With PBEsol, we obtain for Sc2Ni3Rh3B4 (Cmmm) a near-Fermi-level density of states (DOS, window half-width ≈ 0.4 eV) of 0.418 states/eV per atom, a VRH shear modulus G of 122.2 GPa, a Young's modulus (Voigt–Reuss–Hill average) of 311.5 GPa, a Γ-point frequency of the computational cell's topmost phonon branch of 766.2 1/cm, a ν_H of 0.274 and a polycrystalline longitudinal elastic wave velocity v_l of 7.229 km s⁻¹. With HSE06, we obtain for Sc4YLa3Sb4 (I4mm) (shear strain of +3.6% between the [001] and [100] directions) a near-Fermi-level density of states (DOS, window half-width ≈ 0.4 eV) of 0.683 states/eV per atom, an E_strained − E_unstrained of 4.122 meV per atom and a τ_shear of 1.326 GPa. With LDA, we obtain for AuPdSrSi2 (F222) a near-Fermi-level density of states (DOS, window half-width ≈ 0.4 eV) of 0.443 states/eV per atom. Calculations on InMoHf2 (Cmmm) with r2SCAN yield a near-Fermi-level density of states (DOS, window half-width ≈ 0.4 eV) of 0.516 states/eV per atom. Calculations on AlInTe2 (C2/m) with HSE06 yield a near-Fermi-level density of states (DOS, window half-width ≈ 0.4 eV) of 0.151 states/eV per atom. Calculations on TiHg (P4/mmm) with r2SCAN (remark: doubtful: the cells may be in different spin or electronic states, so their differences needn't come from the stated change) yield a near-Fermi-level density of states (DOS, window half-width ≈ 0.4 eV) of 0.620 states/eV per atom. Calculations on Pt2IrCo2Gd (Imma) with HSE06 (remark: doubtful: the cell isn't fully relaxed) yield a near-Fermi-level density of states (DOS, window half-width ≈ 0.4 eV) of 0.373 states/eV per atom, a spin polarization near the Fermi level of -15.14 %, a maximum local spin moment of 6.987 Bohr magnetons and a mixing energy relative to GdIr3Pt2 and GdCo3Pt2 in the P6/mmm structure of -5.145 meV per atom. Calculations on Zn3AuIr2 (P4/mmm) with PBEsol yield a near-Fermi-level density of states (DOS, window half-width ≈ 0.4 eV) of 0.398 states/eV per atom. Calculations on MoTiW2Se8 (Pmm2) with HSE06 yield a near-Fermi-level density of states (DOS, window half-width ≈ 0.4 eV) of 0.205 states/eV per atom. With HSEsol, we obtain for NbTiGe2As2 (P4mm) a near-Fermi-level density of states (DOS, window half-width ≈ 0.4 eV) of 0.228 states/eV per atom. With LAK, we obtain for PbSn3 (Pm-3m) (remark: doubtful) a near-Fermi-level density of states (DOS, window half-width ≈ 0.4 eV) of 0.486 states/eV per atom. Calculations on titanium tritelluride (TiTe3) (P21/m) with rVV10 yield a near-Fermi-level density of states (DOS, window half-width ≈ 0.4 eV) of 0.417 states/eV per atom, a VRH shear modulus G of 12.33 GPa, a Young's modulus (Voigt–Reuss–Hill average) of 32.94 GPa, a Γ-point frequency of the computational cell's topmost phonon branch of 237.6 1/cm and a ν_H of 0.336. With LDA, we obtain for La4Ni3O8 (I4/mmm) a near-Fermi-level density of states (DOS, window half-width ≈ 0.4 eV) of 0.483 states/eV per atom and a maximum local spin moment of 0.032 Bohr magnetons. Calculations on ZrHfY4N6 (C2/m) (-3.6% biaxial strain parallel to (001)) with r2SCAN yield a near-Fermi-level density of states (DOS, window half-width ≈ 0.4 eV) of 0.181 states/eV per atom, an E_strained − E_unstrained of 51.62 meV per atom and a half-trace of the in-plane stress tensor (compression negative) of -17.89 GPa. Calculations on Ba2Sr3Pd (C2/m) with r²SCAN+SOC yield a near-Fermi-level density of states (DOS, window half-width ≈ 0.4 eV) of 0.974 states/eV per atom. With LDA, we obtain for Pd3ZrSc2 (Immm) a near-Fermi-level density of states (DOS, window half-width ≈ 0.4 eV) of 0.644 states/eV per atom. With PBEsol, we obtain for HgMnS2 (P3m1) (lattice parameters set to CdHgS2 values) a near-Fermi-level density of states (DOS, window half-width ≈ 0.4 eV) of 0.076 states/eV per atom, a spin polarization near the Fermi level of 48.21 % and a maximum local spin moment of 4.359 Bohr magnetons. Calculations on Zn2Au4CdMgBa2 (C222) with vdW-DF yield a near-Fermi-level density of states (DOS, window half-width ≈ 0.4 eV) of 0.451 states/eV per atom and a mixing energy relative to BaMgAu2Zn and BaCdAu2Zn in the I-4m2 structure of -3.691 meV per atom. With BEEF-vdW, we obtain for NbTa2C3 (P4/nmm) a near-Fermi-level density of states (DOS, window half-width ≈ 0.4 eV) of 0.319 states/eV per atom. With HSE06, we obtain for V2TiHfGe2 (I4mm) a near-Fermi-level density of states (DOS, window half-width ≈ 0.4 eV) of 0.410 states/eV per atom. With rev-vdW-DF2, we obtain for InWO4 (P21/c) (-3.6% strain along [100], no Poisson relaxation) a near-Fermi-level density of states (DOS, window half-width ≈ 0.4 eV) of 0.391 states/eV per atom. Calculations on Fe8Co2AlSn (I4/mmm) with HSE06 yield a near-Fermi-level density of states (DOS, window half-width ≈ 0.4 eV) of 0.370 states/eV per atom, a spin polarization near the Fermi level of -38.43 % and a maximum local spin moment of 3.226 Bohr magnetons. Calculations on YZrB4 (P6/mmm) (1 + 1 superlattice) with TM yield a near-Fermi-level density of states (DOS, window half-width ≈ 0.4 eV) of 0.235 states/eV per atom. With HSE06, we obtain for MoTa3Hf2C6 (P-3m1) a near-Fermi-level density of states (DOS, window half-width ≈ 0.4 eV) of 0.265 states/eV per atom. With r2SCAN, we obtain for Mg2Hg2Sr3P4 (P-3m1) a near-Fermi-level density of states (DOS, window half-width ≈ 0.4 eV) of 0.328 states/eV per atom. Calculations on HfZr3Zn2N2 (Cm) with BEEF-vdW yield a near-Fermi-level density of states (DOS, window half-width ≈ 0.4 eV) of 0.466 states/eV per atom. Calculations on AgMg4Zn (Cmmm) with MS2 yield a near-Fermi-level density of states (DOS, window half-width ≈ 0.4 eV) of 0.330 states/eV per atom. With LDA (VWN), we obtain for B2 MnNi a near-Fermi-level density of states (DOS, window half-width ≈ 0.4 eV) of 0.840 states/eV per atom, a spin polarization near the Fermi level of -40.21 % and a maximum local spin moment of 3.389 Bohr magnetons. Calculations on AgCu3Br4Cl4 (C2/m) with rVV10 yield a near-Fermi-level density of states (DOS, window half-width ≈ 0.4 eV) of 0.486 states/eV per atom, a spin polarization near the Fermi level of -26.70 %, a Γ-point frequency of the computational cell's topmost phonon branch of 274.3 1/cm, a maximum local spin moment of 0.473 Bohr magnetons and a mixing energy relative to AgBrCl and CuBrCl in the P2/m structure of 0.576 meV per atom. Calculations on SrAgAuAl3 (P63/mmc) with HSE12 yield a near-Fermi-level density of states (DOS, window half-width ≈ 0.4 eV) of 0.231 states/eV per atom, a VRH shear modulus G of 49.71 GPa, a Young's modulus (Voigt–Reuss–Hill average) of 123.3 GPa, a Γ-point frequency of the computational cell's topmost phonon branch of 363.0 1/cm, a mixing energy relative to SrAg2Al3 and SrAu2Al3 in the P6/mmm structure of -0.356 meV per atom and a ν_H of 0.241. With r²SCAN+SOC, we obtain for VW3Si2C6 (P3m1) a near-Fermi-level density of states (DOS, window half-width ≈ 0.4 eV) of 0.464 states/eV per atom. With PBEsol, we obtain for α-elemental tin a near-Fermi-level density of states (DOS, window half-width ≈ 0.4 eV) of 0.090 states/eV per atom.